First-principles data

ωB97X-D3(BJ) gives gaseous MoCl2(OMe)⁻ (quintet, anion of: dichloro(methoxo)molybdenum) a Mo-Cl distance (center to ligand) of 2.416 Å, a Mo-O distance of 1.968 Å, a Cl-Mo-Cl angle of 147 degrees, a smallest Cl-Mo-O angle of 96 degrees and a largest Cl-Mo-O angle of 117 degrees.

ωB97X-D3(BJ) predicts that the ligand redistribution MoOCl₃(g) + SiH(CH₃)₃(g) → MoH(O)Cl₂(g) + SiCl(CH₃)₃(g) has a Mo-Cl distance (reacting bond in the first reactant) of 2.24 Å, a Mo-Cl Mayer bond order (reacting bond in the first reactant) of 1.09, a Hirshfeld charge on the Mo in the first reactant of 0.76 e, a Si-H distance (reacting bond in the second reactant) of 1.49 Å, a Si-H Mayer bond order (reacting bond in the second reactant) of 0.94 and a Hirshfeld charge on the Si in the second reactant of 0.36 e.

ωB97X-D3(BJ) gives the reactant complex (RC) for the ligand-exchange reaction MoOCl₃ + AlI₃ → MoOCl₂I + AlClI₂ in the gas phase (total electron spin 1/2) a Mo-Cl distance (bond that the reaction breaks) of 2.24 Å, a Mo-Cl Mayer bond order (bond that the reaction breaks) of 1.15, a Al-I distance (bond that the reaction breaks) of 2.58 Å, a Al-I Mayer bond order (bond that the reaction breaks) of 0.67, a Mo-I distance (bond that the reaction forms) of 2.84 Å and a Mo-I Mayer bond order (bond that the reaction forms) of 0.72.

ωB97X-D3(BJ) gives the reaction of MoOF₄ with HCl to form MoOClF₃ and HF in the gas phase a Mo-Cl distance (new bond in the first product) of 2.26 Å, a Mo-Cl Mayer bond order (new bond in the first product) of 1.08, a Hirshfeld charge on the Mo in the first product of 1.05 e, a H-F distance (new bond in the second product) of 0.93 Å and a H-F Mayer bond order (new bond in the second product) of 0.97.

ωB97X-D3(BJ) predicts that the post-reaction complex of the abstraction MoO₂Cl₂ + SiH₃ → MoO₂Cl + SiH₃Cl in the gas phase (total electron spin 1/2) has a Mo-Cl distance (bond that the reaction breaks) of 2.50 Å, a Mo-Cl Mayer bond order (bond that the reaction breaks) of 0.44, a Si-Cl distance (bond that the reaction forms) of 2.14 Å and a Si-Cl Mayer bond order (bond that the reaction forms) of 0.85.

ωB97X-D3(BJ) predicts that the MoOCl₃ + H → MoOCl₂ + HCl abstraction transition state in the gas phase (along the triplet reaction path) has a Mo-Cl distance (breaking bond) of 2.29 Å, a Mo-Cl Mayer bond order (breaking bond) of 0.92, a H-Cl distance (forming bond) of 1.84 Å and a H-Cl Mayer bond order (forming bond) of 0.21.

ωB97X-D3(BJ) predicts that an intermediate in the gas-phase exchange of ligands between MoOCl₄ and Al(CH₃)₃ to give MoO(CH₃)Cl₃ and Al(CH₃)₂Cl (singlet state, after bond formation but before bond cleavage) has a Mo-Cl distance (bond that the reaction breaks) of 2.51 Å, a Mo-Cl Mayer bond order (bond that the reaction breaks) of 0.64, a Al-C distance (bond that the reaction breaks) of 2.08 Å, a Al-C Mayer bond order (bond that the reaction breaks) of 0.59, a Mo-C distance (bond that the reaction forms) of 2.51 Å and a Mo-C Mayer bond order (bond that the reaction forms) of 0.54.

ωB97X-D3(BJ) gives the transition state for the insertion reaction MoOCl₃ + SiCl₂ → MoO(SiCl₃)Cl₂ in the gas phase (doublet path, step 2 of 2) a Mo-Cl distance (bond that the reaction breaks) of 2.80 Å, a Mo-Cl Mayer bond order (bond that the reaction breaks) of 0.34, a Mo-Si distance (bond that the reaction forms) of 2.45 Å, a Mo-Si Mayer bond order (bond that the reaction forms) of 0.94, a Si-Cl distance (bond that the reaction forms) of 2.10 Å and a Si-Cl Mayer bond order (bond that the reaction forms) of 0.98.

ωB97X-D3(BJ) gives the MoOCl₄···SiH₃OH reactant complex on the gas-phase pathway to MoO(OSiH₃)Cl₃ + HCl (singlet; second reactant: a molecular model of a lone silanol, in its smallest model; surface modeled: silica) a Mo-Cl distance (bond that the reaction breaks) of 2.30 Å, a Mo-Cl Mayer bond order (bond that the reaction breaks) of 1.04, a H-O distance (bond that the reaction breaks) of 0.96 Å, a H-O Mayer bond order (bond that the reaction breaks) of 0.92, a Mo-O distance (bond that the reaction forms) of 2.39 Å and a Mo-O Mayer bond order (bond that the reaction forms) of 0.22.

ωB97X-D3(BJ) gives the ligand redistribution MoO₂Cl₂(g) + Zn(C₂H₅)₂(g) → MoO₂(C₂H₅)Cl(g) + Zn(C₂H₅)Cl(g) a Mo-Cl distance (reacting bond in the first reactant) of 2.24 Å, a Mo-Cl Mayer bond order (reacting bond in the first reactant) of 1.00, a Hirshfeld charge on the Mo in the first reactant of 0.89 e, a Zn-C distance (reacting bond in the second reactant) of 1.96 Å, a Zn-C Mayer bond order (reacting bond in the second reactant) of 0.97 and a Hirshfeld charge on the Zn in the second reactant of 0.48 e.

ωB97X-D3(BJ) predicts that the gas-phase protolysis MoO2Cl2 + (CH3)3CNH2 → MoO2((CH3)3CNH)Cl + HCl has a Mo-Cl distance (reacting bond in the first reactant) of 2.24 Å, a Mo-Cl Mayer bond order (reacting bond in the first reactant) of 1.00, a Hirshfeld charge on the Mo in the first reactant of 0.89 e, a H-N distance (reacting bond in the second reactant) of 1.02 Å and a H-N Mayer bond order (reacting bond in the second reactant) of 0.99.

ωB97X-D3(BJ) predicts that the transition state for MoOCl₄ + cyclo[OSiH₂OSiH₂OSiH₂OSiH₂] → MoO(OSiH₂OSiH₂OSiH₂OSiH₂Cl)Cl₃ in the gas phase (singlet path; second reactant: a molecular model of a siloxane ring of four Si; surface modeled: silica) has a Mo-Cl distance (breaking bond) of 2.63 Å, a Mo-Cl Mayer bond order (breaking bond) of 0.53, a Si-O distance (breaking bond) of 1.95 Å, a Si-O Mayer bond order (breaking bond) of 0.51, a Mo-O distance (forming bond) of 1.99 Å and a Mo-O Mayer bond order (forming bond) of 0.56.

ωB97X-D3(BJ) gives the pre-reaction adduct in the vapor-phase ligand substitution MoCl₅ + SiH₃N(CH₃)₂ → Mo(N(CH₃)₂)Cl₄ + SiH₃Cl (total electron spin 1/2) a Mo-Cl distance (bond that the reaction breaks) of 2.28 Å, a Mo-Cl Mayer bond order (bond that the reaction breaks) of 1.09, a Si-N distance (bond that the reaction breaks) of 1.81 Å, a Si-N Mayer bond order (bond that the reaction breaks) of 0.85, a Mo-N distance (bond that the reaction forms) of 2.36 Å and a Mo-N Mayer bond order (bond that the reaction forms) of 0.38.

ωB97X-D3(BJ) predicts that the abstraction reaction MoO₂Cl₂ + SiH₃ → MoO₂Cl + SiH₃Cl in the gas phase has a Mo-Cl distance (reacting bond in the first reactant) of 2.24 Å, a Mo-Cl Mayer bond order (reacting bond in the first reactant) of 1.00 and a Hirshfeld charge on the Mo in the first reactant of 0.89 e.

ωB97X-D3(BJ) predicts that the transition state of the gas-phase protolysis MoO2Cl2 + H2O2 → MoO2(OOH)Cl + HCl (singlet path) has a Mo-Cl distance (breaking bond) of 2.69 Å, a Mo-Cl Mayer bond order (breaking bond) of 0.50, a H-O distance (breaking bond) of 1.29 Å, a H-O Mayer bond order (breaking bond) of 0.36, a Mo-O distance (forming bond) of 2.09 Å and a Mo-O Mayer bond order (forming bond) of 0.73.

ωB97X-D3(BJ) gives gaseous MoCl2(NH2)⁻ (quintet, anion of: amidodichloromolybdenum) a Mo-Cl distance (center to ligand) of 2.426 Å, a Mo-N distance of 2.015 Å, a Cl-Mo-Cl angle of 159 degrees, a smallest Cl-Mo-N angle of 100 degrees and a largest Cl-Mo-N angle of 101 degrees.

ωB97X-D3(BJ) gives the entrance-channel complex of the gas-phase MoOCl₃ + CH₃OH → MoO(CH₃O)Cl₂ + HCl protolysis (total electron spin 1/2) a Mo-Cl distance (bond that the reaction breaks) of 2.31 Å, a Mo-Cl Mayer bond order (bond that the reaction breaks) of 0.92, a H-O distance (bond that the reaction breaks) of 0.97 Å, a H-O Mayer bond order (bond that the reaction breaks) of 0.93, a Mo-O distance (bond that the reaction forms) of 2.18 Å and a Mo-O Mayer bond order (bond that the reaction forms) of 0.34.

ωB97X-D3(BJ) predicts that the ligand redistribution MoCl₄(g) + Zn(C₂H₅)₂(g) → Mo(C₂H₅)Cl₃(g) + Zn(C₂H₅)Cl(g) has a Mo-Cl distance (reacting bond in the first reactant) of 2.22 Å, a Mo-Cl Mayer bond order (reacting bond in the first reactant) of 1.12, a Hirshfeld charge on the Mo in the first reactant of 0.61 e, a Zn-C distance (reacting bond in the second reactant) of 1.96 Å, a Zn-C Mayer bond order (reacting bond in the second reactant) of 0.97 and a Hirshfeld charge on the Zn in the second reactant of 0.48 e.

ωB97X-D3(BJ) predicts that the reactant complex (RC) for the ligand-exchange reaction MoCl₅ + SiH(CH₃)₃ → MoHCl₄ + SiCl(CH₃)₃ in the gas phase (total electron spin 1/2) has a Mo-Cl distance (bond that the reaction breaks) of 2.29 Å, a Mo-Cl Mayer bond order (bond that the reaction breaks) of 1.08, a Si-H distance (bond that the reaction breaks) of 1.52 Å, a Si-H Mayer bond order (bond that the reaction breaks) of 0.57, a Mo-H distance (bond that the reaction forms) of 1.90 Å and a Mo-H Mayer bond order (bond that the reaction forms) of 0.27.

ωB97X-D3(BJ) predicts that gaseous MoCl2Br2 (name: dibromodichloromolybdenum) has a Mo-Cl distance (center to ligand) of 2.220 Å, a Mo-Br distance (center to ligand) of 2.362 Å, a Br-Mo-Br angle of 108 degrees, a smallest Br-Mo-Cl angle of 109 degrees, a largest Br-Mo-Cl angle of 110 degrees and a Cl-Mo-Cl angle of 111 degrees.

ωB97X-D3(BJ) gives gaseous MoCl2Br (name: bromodichloromolybdenum) a Mo-Cl distance (center to ligand) of 2.235 Å, a Mo-Br distance of 2.377 Å, a Br-Mo-Cl angle of 120 degrees and a Cl-Mo-Cl angle of 120 degrees.

ωB97X-D3(BJ) predicts that the ligand redistribution MoBr₄(g) + SiH₂Cl₂(g) → MoBr₃Cl(g) + SiH₂BrCl(g) has a Mo-Cl distance (new bond in the first product) of 2.22 Å, a Mo-Cl Mayer bond order (new bond in the first product) of 1.13, a Hirshfeld charge on the Mo in the first product of 0.52 e, a Si-Br distance (new bond in the second product) of 2.20 Å, a Si-Br Mayer bond order (new bond in the second product) of 1.18 and a Hirshfeld charge on the Si in the second product of 0.33 e.

ωB97X-D3(BJ) predicts that the product complex of the gas-phase abstraction MoO2Cl2 + SiCl3 → MoO2Cl + SiCl4 (doublet) has a Mo-Cl distance (bond that the reaction breaks) of 2.53 Å, a Mo-Cl Mayer bond order (bond that the reaction breaks) of 0.41, a Si-Cl distance (bond that the reaction forms) of 2.10 Å and a Si-Cl Mayer bond order (bond that the reaction forms) of 0.97.

ωB97X-D3(BJ) predicts that the pre-reaction complex of the gas-phase insertion MoCl₅ + SiH₂ → Mo(SiH₂Cl)Cl₄ (total electron spin 1/2) has a Mo-Cl distance (bond that the reaction breaks) of 2.55 Å, a Mo-Cl Mayer bond order (bond that the reaction breaks) of 0.53, a Mo-Si distance (bond that the reaction forms) of 3.10 Å, a Mo-Si Mayer bond order (bond that the reaction forms) of 0.31, a Si-Cl distance (bond that the reaction forms) of 2.19 Å and a Si-Cl Mayer bond order (bond that the reaction forms) of 0.80.

ωB97X-D3(BJ) gives the entrance-channel complex for gas-phase MoOCl₄ + Si(OH)(OSiH₃)₃ → MoO(OSi(OSiH₃)₃)Cl₃ + HCl (singlet; second reactant: a molecular model of a lone silanol; surface modeled: silica) a Mo-Cl distance (bond that the reaction breaks) of 2.30 Å, a Mo-Cl Mayer bond order (bond that the reaction breaks) of 1.05, a H-O distance (bond that the reaction breaks) of 0.97 Å, a H-O Mayer bond order (bond that the reaction breaks) of 0.89, a Mo-O distance (bond that the reaction forms) of 2.40 Å and a Mo-O Mayer bond order (bond that the reaction forms) of 0.21.

ωB97X-V gives the TS of MoCl₅(g) + SiH₃NHSiH₃(g) → Mo(N(SiH₃)₂)Cl₄(g) + HCl(g) (doublet path; second reactant: a molecular model of an imide bridge; surface modeled: silicon nitride) a Mo-Cl distance (breaking bond) of 2.74 Å, a Mo-Cl Mayer bond order (breaking bond) of 0.54, a H-N distance (breaking bond) of 1.43 Å, a H-N Mayer bond order (breaking bond) of 0.22, a Mo-N distance (forming bond) of 2.02 Å and a Mo-N Mayer bond order (forming bond) of 0.79.

ωB97X-D3(BJ) gives the homogeneous gas-phase silylation step MoCl₅ + SiH₂Cl₂ → Mo(SiHCl₂)Cl₄ + HCl a Mo-Cl distance (reacting bond in the first reactant) of 2.28 Å, a Mo-Cl Mayer bond order (reacting bond in the first reactant) of 1.13, a Hirshfeld charge on the Mo in the first reactant of 0.65 e, a H-Si distance (reacting bond in the second reactant) of 1.47 Å and a H-Si Mayer bond order (reacting bond in the second reactant) of 0.94.

ωB97X-D3(BJ) gives the MoCl₅···Si(OH)(OSiH₃)₃ reactant complex leading to Mo(OSi(OSiH₃)₃)Cl₄ and HCl in the gas phase (doublet; second reactant: a molecular model of a lone silanol; surface modeled: silica) a Mo-Cl distance (bond that the reaction breaks) of 2.30 Å, a Mo-Cl Mayer bond order (bond that the reaction breaks) of 1.09, a H-O distance (bond that the reaction breaks) of 0.97 Å, a H-O Mayer bond order (bond that the reaction breaks) of 0.90, a Mo-O distance (bond that the reaction forms) of 2.22 Å and a Mo-O Mayer bond order (bond that the reaction forms) of 0.29.

PBE0-D3(BJ) gives gaseous MoCl2 a Mo-Cl distance (centre to ligand) of 2.263 Å, an intrinsic atomic orbital charge on the central Mo of 0.82 e and a Bader charge on the central Mo of 1.15 e.

ωB97X-D3(BJ) predicts that the MoCl₅···Si(OCH₃)(OSiH₃)₃ reactant complex leading to Mo(OSi(OSiH₃)₃)Cl₄ and CH₃Cl in the gas phase (doublet; second reactant: a molecular model of a methoxy group; surface modeled: silica) has a Mo-Cl distance (bond that the reaction breaks) of 2.30 Å, a Mo-Cl Mayer bond order (bond that the reaction breaks) of 1.12, a C-O distance (bond that the reaction breaks) of 1.45 Å, a C-O Mayer bond order (bond that the reaction breaks) of 0.81, a Mo-O distance (bond that the reaction forms) of 2.27 Å and a Mo-O Mayer bond order (bond that the reaction forms) of 0.23.

ωB97X-D3(BJ) gives the transition state of the gas-phase ligand exchange MoO2Cl2 + SiH3N(CH3)2 → MoO2(N(CH3)2)Cl + SiH3Cl (on the S = 0 spin surface) a Mo-Cl distance (breaking bond) of 2.74 Å, a Mo-Cl Mayer bond order (breaking bond) of 0.39, a Si-N distance (breaking bond) of 2.24 Å, a Si-N Mayer bond order (breaking bond) of 0.35, a Mo-N distance (forming bond) of 2.03 Å and a Mo-N Mayer bond order (forming bond) of 0.73.

ωB97X-D3(BJ) gives the reactant complex of the gas-phase protolysis MoCl5 + N2H4 → Mo(NH2NH)Cl4 + HCl (doublet) a Mo-Cl distance (bond that the reaction breaks) of 2.29 Å, a Mo-Cl Mayer bond order (bond that the reaction breaks) of 1.07, a H-N distance (bond that the reaction breaks) of 1.02 Å, a H-N Mayer bond order (bond that the reaction breaks) of 0.98, a Mo-N distance (bond that the reaction forms) of 2.30 Å and a Mo-N Mayer bond order (bond that the reaction forms) of 0.56.